Na8CrAs4 (Fd-3m) by DFT (PBE) -> net magnetic moment μ 0.15 Bohr magnetons per atom
CsSb4F13 (#82) by HSE06@PBE -> theoretical E_g 5.91 eV
GaB2PAs2 (#156) by optB88-vdW -> mean atomic volume 16.2 Å³/atom
NaAgBrI (#160) by DFT (PBE) -> theoretical smallest direct gap 1.987 eV
Mg3SnGe2Si2N8 (#1) by DFT (r2SCAN) (remark: doubtful) -> m_h* (harmonic average over directions) 1.202 m₀
InAlPAs (R3m), -1% biaxial strain in the (0001) plane by DFT (PBEsol) -> ΔE vs. the undeformed cell 2.200 meV/atom, mean biaxial stress (tension positive) -1.471 GPa
Sb2O4Se (C2/m), at 6 GPa by PET-OMat-S (machine-learned potential) -> mean atomic volume 20.6 Å³/atom
ordered CsTa0.5Nb0.5O3 (#25), biaxially strained by -3.6% in the (001) plane by WC -> electron effective mass m* 0.51 m₀
Mg3As2 (#224) by PET-OMat-S+D3(BJ) (machine-learned potential) (remark: without LO-TO splitting) -> highest optical phonon frequency at Γ 360 cm^-1
In2GaSb3 (#8) by DFT (PBE) -> B_0 39 GPa
ordered Mg0.5Zn0.5O (#8) by DFT (PBEsol) -> electron effective mass m* 0.27 m₀
AuAlO2 (#166) by SevenNet-0 (machine-learned potential) -> single-crystal elastic constant C44 26.18 GPa, Voigt-Reuss-Hill Poisson ratio ν_VRH 0.354, isotropic aggregate V_P 5.248 km/s, isotropic aggregate V_S 2.492 km/s, Debye temperature derived from elastic moduli 369.6 K
Na5NiSO2 (P4/mmm), -1% biaxial strain in the (100) plane by DFT (PBEsol) -> net magnetic moment μ 0.11 Bohr magnetons per atom
VN (#225), fixed NbN cell by DFT (PBEsol) (remark: doubtful) -> spin polarization near the Fermi level 20.78 %
ordered Ba0.5Sr0.5ZrO3 (#25) by DFT (r2SCAN) -> formation energy from the elements -3.57 eV per atom
MgS (#186), biaxially strained by -2.25% in the (11-20) plane by PET-MAD-S 1.6+D3(BJ) (machine-learned potential) -> ΔE vs. the undeformed cell 5.701 meV/atom, mean biaxial stress (tension positive) -1.711 GPa